At the LDA level, the (110) surface of VCoSi (space group F-43m) (9.5 Å film) shows a work function Φ of 4.72 eV.
According to PBE, the (11-20) surface of PdAu (space group P-6m2) (8.4 Å film) has a work function Φ of 5.10 eV.
According to PBEsol, a two-dimensional structure of FePTe3 (remark: doubtful) has a work function Φ of 4.62 eV.
At the PBEsol level, the (001) surface of B20 MnSi (space group P213) (6.7 Å film) shows a work function Φ of 4.37 eV.
At the LDA level, the (111) surface of fcc Ag (thickness t = 12.0 Å) shows a work function Φ of 4.84 eV. Measurements on it find a work function of 4.46 eV (single crystal, (111) face).
According to RPBE, the (100) surface of InBi (space group P4/nmm, No. 129) (thickness t = 14.7 Å) has a work function Φ of 3.64 eV.
At the LDA level, a two-dimensional structure of MoAsBr (space group R3m, No. 160) (number of layers: 2) (remark: doubtful) shows a work function Φ of 5.91 eV.
At the RPBE level, a (110) film of NbC (about 13 Å thick, with Ti for the outermost Nb) shows a work function Φ of 3.42 eV.
At the optB86b-vdW level, the (001) surface of RuNiGe2 (space group P21) (14.2 Å film) shows a work function Φ of 4.66 eV.
According to PBE+D3, the (110) surface of B2 MgAu (thickness t = 11.5 Å) has a work function Φ of 4.16 eV.
At the PBEsol level, a (100) film of LaMnAs (about 8 Å thick (on the ordered crystal's own axes), with Pr for the outermost La) shows a work function Φ of 2.90 eV.
According to PBE, the (100) surface of costibite (CoSbS) (thickness t = 9.1 Å) has a work function Φ of 4.79 eV.
At the vdW-DF-cx level, the (0001) surface of ScSn3 (space group P6_3/mmc, No. 194) (thickness t = 5.6 Å) shows a work function Φ of 4.12 eV.
According to r2SCAN, the (0001) surface of Au2InGa2 (space group P63/mmc) (19.3 Å film) has a work function Φ of 4.19 eV.
At the PBE level, the (110) surface of W2Cr5 (space group C2/m, No. 12) (thickness t = 12.0 Å) (remark: doubtful) shows a work function Φ of 3.99 eV.
At the PBE level, the (010) surface of TaNb2C3 (space group Immm) (6.7 Å film) shows a work function Φ of 3.53 eV.
At the PBE level, the (100) surface of Be3Ni (space group I4/mmm, No. 139) (thickness t = 6.3 Å) shows a work function Φ of 4.68 eV.
At the PBE+D3(BJ) level, the (110) surface of LiCd (space group Fd-3m, No. 227) (thickness t = 9.2 Å) shows a work function Φ of 3.90 eV.
At the r2SCAN level, a (11-20) film of HfSiC2 (about 10 Å thick (on the ordered crystal's own axes), with Ta for the outermost Hf) shows a work function Φ of 3.86 eV.
At the PBE level, the (11-20) surface of hexagonal close-packed Pt (thickness t = 4.1 Å) shows a work function Φ of 5.28 eV. In experiments on Pt (Fm-3m), the work function is 5.32 eV (effective work function).
According to PBE, a phosphorus substitutional on tellurium (next to 3 Ge and 3 Sb) in a sheet of GeSb2SeTe3 (sublattice concentration 1/12) (remark: doubtful) has a work function Φ of 4.71 eV.
At the PBE level, the (010) surface of ordered Ta0.25Nb0.75O2 (space group Cmmm, No. 65) (thickness t = 7.0 Å) shows a work function Φ of 3.94 eV.
According to PBE+D3, the (11-20) surface of MgGePAs (space group R3m) (6.0 Å film) (remark: doubtful) has a work function Φ of 5.11 eV.
At the LDA level, the (11-20) surface of In2CO (space group P-6m2) (5.8 Å film) shows a work function Φ of 5.00 eV.